PBEsol + spin-orbit coupling + Landauer transport run on Σ73 (1 1 12)[1-10] symmetric tilt grain boundary in bcc W (remark: the same calculation in r2SCAN missed its lab check) finished: area-normalized resistance = 0.896 fΩ m², mean reflection coefficient for electrons = 42.2 %, ballistic Landauer conductance per unit area = 0.4718 ×10¹⁵ S/m²
PBEsol + Landauer transport run on symmetric tilt boundary on the (11-25) plane of hcp hafnium, rotation axis [1-100] (remark: the same calculation in r2SCAN missed its lab check; a lower structure may exist; may depend on the cell's size) finished: area-normalized resistance = 2.74 fΩ m², mean reflection coefficient for electrons = 61.6 %, ballistic Landauer conductance per unit area = 0.2243 ×10¹⁵ S/m²
LDA + Landauer transport run on the Σ19 (331)[1-10] symmetric tilt grain boundary in rock-salt TiN (remark: the same calculation in r2SCAN missed its lab check on pure metals' clean boundaries; its magnetic state is unsure) finished: area-normalized resistance = 0.919 fΩ m², mean reflection coefficient for electrons = 54.1 %, ballistic Landauer conductance per unit area = 0.5886 ×10¹⁵ S/m²
r2SCAN + Landauer transport run on stack of hcp ruthenium (0001) topped by bcc molybdenum (110), stack given from the bottom upwards, 15:14 matched surface cells, coherency strain up to 1.4%, azimuthal misorientation 11° between successive crystals' close-packed rows (remark: this method missed its lab check; an idealized interface) finished: area-normalized resistance = 0.821 fΩ m², mean electron reflectance for upward incidence from the lower Ru = 61.2 %, average reflection probability R for electrons incident from the upper Mo side = 45.1 %, ballistic Landauer conductance per unit area = 0.6473 ×10¹⁵ S/m²
PBEsol + Landauer transport run on Σ15 (5-12)[11-2] symmetric tilt grain boundary in fcc Rh (remark: the same calculation in r2SCAN missed its lab check) finished: area-normalized resistance = 0.340 fΩ m², mean reflection coefficient for electrons = 44.4 %, ballistic Landauer conductance per unit area = 1.308 ×10¹⁵ S/m²
PBEsol + Landauer transport run on Σ3 (111)[1-10] symmetric tilt grain boundary (coherent twin) in fcc Al (remark: the same calculation in r2SCAN missed its lab check) finished: area-normalized resistance = 0.132 fΩ m², mean reflection coefficient for electrons = 16.3 %, ballistic Landauer conductance per unit area = 1.235 ×10¹⁵ S/m²
r2SCAN + Landauer transport run on the hcp Ru(0001) / 3 atomic planes of O-terminated rutile RuO2(100) / hcp Ru(0001) junction, listed from the bottom up, matched at 12:5:12 surface cells, strained by up to 3%, close-packed rows parallel (remark: this method missed its lab check on sharp joins of pure metals; an idealized interface; a layer is distorted or partly rebuilt; may not be converged; a lower structure may exist) finished: area-normalized resistance = 1.06 fΩ m², mean reflection coefficient for electrons = 64.5 %, ballistic Landauer conductance per unit area = 0.6086 ×10¹⁵ S/m²
LAK + Landauer transport run on non-symmetric 88° grain boundary on (-3 -4 1)_1/(1 2 -1)_2 in TiSi of the FeB type (remark: the same calculation in r2SCAN missed its lab check on pure metals' clean boundaries; a form of nearly equal energy has another resistance; may not be converged) finished: area-normalized resistance = 6.05 fΩ m², mean electron reflectance with the (-3 -4 1) grain as the incident side = 59.1 %, mean electron reflectance with the (1 2 -1) grain as the incident side = 59.3 %, ballistic Landauer conductance per unit area = 0.09788 ×10¹⁵ S/m²